rev-vdW-DF2 predicts that CH<sub>2</sub>CHCH<sub>2</sub> overlayer on CoSi<sub>2</sub>(110) with both Co and Si exposed (simulation cell of 1.21 nm² in the surface plane) (remark: not checked against measurements) has an E<sub>form</sub> per adsorbate (mean, 0.8 nm⁻², reference states CH<sub>4</sub>(g), H<sub>2</sub>(g)) of 2.15 eV, an E<sub>form</sub> per adsorbate (mean, 1.6 nm⁻², reference states CH<sub>4</sub>(g), H<sub>2</sub>(g)) of 2.15 eV, an E<sub>form</sub> per adsorbate (mean, 2.5 nm⁻², reference states CH<sub>4</sub>(g), H<sub>2</sub>(g)) of 2.22 eV, an E<sub>form</sub> per adsorbate (mean, 3.3 nm⁻², reference states CH<sub>4</sub>(g), H<sub>2</sub>(g)) of 2.24 eV, an E<sub>form</sub> per adsorbate (mean, 4.9 nm⁻², reference states CH<sub>4</sub>(g), H<sub>2</sub>(g)) of 2.58 eV and an E<sub>form</sub> per adsorbate (mean, 6.6 nm⁻², reference states CH<sub>4</sub>(g), H<sub>2</sub>(g)) of 3.02 eV. DFT (r2SCAN) gives Si<sub>3</sub>Ge:In (P-4m2, [In] = 1.9×10²⁰ cm⁻³, 1.56% of Ge sites) (atomically ordered alloy, neutral dopants on a regular lattice, r2SCAN cell of the dopant-free crystal, SOC off) (remark: the same calculation in HSE06 missed its lab check) a theoretical change in the gap between the host-like VBM and CBM on doping of -0.057 eV. LAK ΔSCF on r2SCAN geometries predicts that the metal atom (of those within 4 Å) whose 1s level changes most at interstitial H (charge +1) in amorphous indium gallium zinc oxide with an atomic ratio of In:Ga:Zn = 1:3:6 (remark: not checked against measurements; a learned potential made the glass; without the cell's charged background, about 0.2 eV higher per unit of positive charge; some sites aren't minima in HSE06; some sites include a lasting rearrangement of the glass) has a Zn 2p XPS binding-energy shift from the element's average in the defect-free film (mean over 10 Zn-occupied sites) of 0.33 eV, a min. ΔBE(Zn 2p) (10 Zn sites, vs. mean Zn BE of the defect-free film) of -0.25 eV, a Zn 2p binding energy minus its mean over Zn atoms in the defect-free film, highest of 10 sites where the atom in question is Zn of 1.15 eV, a mean shift in Zn 2p core-electron binding energy (ΔCEBE) across the 3 sites whose first coordination shell is 3 O, measured from the Zn average in the defect-free film of 0.67 eV and a mean shift in Zn 2p core-electron binding energy (ΔCEBE) across the 5 sites whose first coordination shell is 4 O, measured from the Zn average in the defect-free film of 0.34 eV. RPBE on r2SCAN+rVV10 geometries gives a wurtzite GaN(0001) thin film sandwiched between MoSi<sub>2</sub>(110) electrodes under short-circuit conditions (8 cation planes thick, tetragonal MoSi2 strained to fit the film, single domain) (remark: the same calculation in HSE06 missed its lab check; the electrode is strained by up to 5.8%; an electrode reconstructed; an interface reacted; in GaN, electron barriers came out too high and hole barriers too low) a Schottky barrier for electrons Φ<sub>Bn</sub> (P away from the contact) of 0.57 eV, an n-type Schottky barrier with polarisation pointing towards the interface of 1.15 eV, an E<sub>F</sub> − E<sub>V</sub> at the interface that the polarisation points away from of 1.43 eV and a hole barrier Φ<sub>h</sub> at the interface with positive bound polarization charge of 0.85 eV. r2SCAN+rVV10 gives the reaction S-S + HF → S-F + H-S of one molecule with one S-S bond in GeS<sub>2</sub> with an amorphous structure (at one 2.05 Å bond picked for a low transition state and as typical, with the attacked S bonded to 1 S and 1 Ge, and the leaving S to 1 S and 1 Ge at an angle of 100° to the bond, at the transition state) (remark: a learned potential made the glass; other bonds change too; the highest of 2 saddles; a higher saddle may lie on the way) a Bader charge on the attacked S atom of -0.04 e, a Bader effective charge of the departing S atom of -0.28 e, a Bader charge of the fluorine from the molecule of -0.64 e and a Bader charge of the transferred hydrogen of 0.00 e. r2SCAN on r2SCAN+rVV10 geometries predicts that a surface N atom (bonded to 2 Si, and to Hf of the adsorbate; 1.5 Å below the adsorbate-free surface's top heavy atom) beside the adsorbed product of the step Hf-N-H* + TaCl5 → Hf-N-TaCl4* + HCl (earlier: HfCl4 binds at N-H and loses Cl as HCl, then NH3 replaces the grafted group's Cl with NH2, releasing HCl (three times)) on (0001) face of beta-Si<sub>3</sub>N<sub>4</sub> bearing 6.0 NH<sub>2</sub> and 6.0 NH species per square nanometre (coverage = 0.67/nm2) (remark: the product may have lower forms) has a net Bader charge of the nitrogen atom in the ground state of -2.15 e and a final-state Bader charge of N, including the core-hole charge of -1.63 e. CCSD(T)//ωB97X-D3(BJ) predicts that the gas-phase ion-pair formation e⁻ + ZrMeF3 → ZrF3⁺ + CH3⁻ + e⁻ (remark: not checked against measurements) has a reaction threshold energy from thermochemistry at 0 K of 11.03 eV. r2SCAN-D4/SMD//B3LYP-D4 predicts that Si nitride Si-N bond cleavage by HF2⁻ (Si(NH2)3-NHSi(OH)3 cluster, aqueous phase) (3 added explicit waters, c(etchant) = 1 mol/L, along the associative path) (remark: this method missed its lab check; the change with temperature is unreliable; probably overstates the barrier, as another protonated group would leave first; ωB97M-V's Si-N barriers are far below those from measured etch rates) has a log10 of the Eyring rate constant per bond (s⁻¹) at 80 °C and 1 M etchant of 7.0. a mean-field microkinetic model on RPBE//rev-vdW-DF2 (worse than guessing on published processes) gives Rh growth on Rh(111) by thermal ALD with the Rh(cod)(acac)–NH<sub>3</sub>–H<sub>2</sub> pulsing sequence (doses: 10 Pa for 2 s then 100 Pa for 10 s then 100 Pa for 10 s, with 5 s purges, acac: acetylacetonate, cod: 1,5-cyclooctadiene) (remark: this model missed its lab check; the model has no sink for the precursor's carbon, so any that stays limits growth; no growth of Rh; that may be false, as this functional puts deposition too far uphill) a net Rh loading per cycle at T = 100 °C of 0.00 atoms/nm², a net Rh loading per cycle at T = 200 °C of 0.00 atoms/nm², a net Rh loading per cycle at T = 300 °C of 0.00 atoms/nm² and a net Rh loading per cycle at T = 400 °C of 0.00 atoms/nm². DFT (r2SCAN) predicts that a vacancy of As next to interstitial H in CuAu-I ordered InGaAs2 (P-4m2) (In and Ga in alternate (001) planes (the real alloy is mostly random), charge +2) has an avg. Bader charge (2 In sites, 2.2 Å from defect center) of 0.74 e, an avg. Bader charge (2 Ga sites, 3.4 Å from defect center) of 0.62 e, an avg. Bader charge (6 As sites, 4.0 Å from defect center) of -0.68 e, an avg. Bader charge (4 As sites, 4.4 Å from defect center) of -0.69 e and a Bader charge of one Ga atom 4.6 Å from the defect center of 0.68 e. DFT (r2SCAN) gives a Ga atom (bonded to 5 O; 3.35 Å from the defect) at an O vacancy holding one H (charge +1; as H on metal; the missing O was bonded to 1 In, 1 Ga and 2 Zn; nearest metals Zn at 1.7 Å, Zn at 1.9 Å, Ga at 2.2 Å, In at 2.5 Å and Zn at 3.1 Å) in low-density amorphous InGaZnO<sub>4</sub> (4.75 g/cm³) (remark: such values missed their lab check; a learned potential made the glass) a C_Q (e²qQ/h) of ⁷¹Ga of 18.2 MHz and a quadrupole asymmetry parameter η of 0.16. optB88-vdW//rev-vdW-DF2 predicts that Ru(dmpd)2 adsorbed on Ru(0001) precovered with 3.8 NH per nm² (1.59 nm² cell, dmpd: 2,4-dimethylpentadienyl) (remark: the same calculation in rev-vdW-DF2 missed its lab check on clean surfaces) has a binding energy to the surface (negative if bound) of -0.45 eV and a ΔE<sub>ads</sub> relative to the clean surface (positive = weaker adsorption) of 0.65 eV. r2SCAN+rVV10 with HSE06 band edges gives interstitial Al in 3R-MoS2 (R3m) (remark: a lower state may be missing) a ZPL energy for electron capture by the +2 charge state of 0.91 eV, a lattice relaxation energy for electron capture by the +2 charge state of 0.03 eV and a PL FWHM (300 K, electron capture, initial charge +2) of 0.10 eV. ωB97M-V//r2SCAN+rVV10 gives the reaction OctSH → C8H17S* + H* (by S-H scission, opening one of the surface's Si-O bonds; OctSH = 1-octanethiol) on amorphous SiO<sub>2</sub> surface with an OH density of 4.1 nm⁻² (lateral cell area: 2.90 nm²) (remark: r2SCAN+rVV10 missed its lab check on barriers; a lower path may exist; one patch of a glass that a learned potential made; the slab has a lower form) a transition-state energy relative to the adsorbed state of 1.97 eV and an energy of the transition state with respect to the separated reactants of 0.93 eV. rev-vdW-DF2 predicts that Cl_ad on free-standing monolayer PdS<sub>2</sub> (pentagonal) (remark: its spin or shape changed in this method; such values missed their lab check) has a (0/−) acceptor level above the valence band of 1.11 eV, a (0/−) acceptor level below the conduction band of 0.19 eV and an ε(0/-1) − E<sub>vac</sub> of -4.67 eV. PBE0-D3(BJ) on r2SCAN+rVV10 geometries predicts that one CO2 molecule in hydrogen-containing amorphous carbon (36 at.% H, cell formula C<sub>96</sub>H<sub>54</sub>) (most favorable site in one cell, center to nearest glass atom 2.25 Å before insertion, shortest contact after insertion 2.31 Å for O–H) (remark: not checked against measurements; the glass is a bond-switching model; for the intact gas, which may also react with the glass) has an incorporation energy relative to the isolated gas species (negative if bound) of -0.17 eV.